Simulation summary

When Ge on Ga's site next to interstitial N in wurtzite GaN (P63mc) (charge +1, C1 but nearly Cs symmetry, local vibrational mode: the 3rd highest of 4, mostly of atoms other than the defect's N) is calculated with r2SCAN meta-GGA (remark: may lie within the host's longitudinal optical band), the fraction of the mode's kinetic energy on one N atom 1.34 Å from the defect N atom is 0.76 and the kinetic energy distribution (KED) fraction for the N atom in the defect is 0.04.